First-principles data

| compound | system | method | remark | ¹⁷O quadrupole coupling constant (C_Q) [MHz] |
|---|---|---|---|---|
| a-InGaZnO4 (low density, 5.53 g/cc) | O atom (bonded to 2 In, 1 Ga and 1 Zn at 1.83 to 2.59 Å), quenched sample no. 7, free of defects | HSE06 on r2SCAN geometries | such values missed their lab check; a learned potential made the glass; the sign means little, as η is near 1 | -4.22 |